{"formula": "HfO2 (polar orthorhombic Pca2₁) doped with Sr on 6.25% of the cation sublattice and charge-balanced by vacancies on 3.12% of O sites", "case": "(111) film at 0% biaxial strain, one quasi-random Hf30Sr2O62 cell, uniform polarization reversal with the polar and spacer layers swapping roles", "xc": "r2SCAN+rVV10", "cell volume per cation at the saddle point [Å^3]": 33.74, "calculated E_gap (at the transition state) [eV]": 4.52}